DFT results

SnZnRhIr, (110)-oriented film, thickness of about 9 Å, with substitution of the outermost Ir by Ru
functional: DFT-r2SCAN
remark: doubtful
DOS near EF (about ±0.2 eV): 0.497 states/eV per atom

C₁₄N₂H₆SeS (P1, #1)
functional: optB88-vdW
CBM effective mass: 0.46 m₀